First-principles data

compound; space group; method; isochoric specific heat at 298 K [J/(g K)]
Te2O3F2; P-1, no. 2; r2SCAN+rVV10; 0.410
Rb2(N3)I; P4/mbm; r2SCAN+rVV10; 0.359
C14H10Li2O6; P21/c; r2SCAN+rVV10; 1.15
K2NaInCl6; P21/c, no. 14; r2SCAN+rVV10; 0.555
InCl3; C2/m, no. 12; r2SCAN+rVV10; 0.422
AgScO2; P63/mmc, no. 194; r²SCAN; 0.433
TlSrVO4; P212121, no. 19; r²SCAN; 0.344
TlMnAs3S6; P31c; r²SCAN; 0.373